Simulation summary

Ta<sub>2</sub>V<sub>3</sub>W (R-3m), neutral antisite vanadium on the tungsten sublattice, 24-atom supercell | HSE06 hybrid DFT | electronic DOS in a window of about ±0.4 eV centered on the Fermi energy: 0.711 states/eV per atom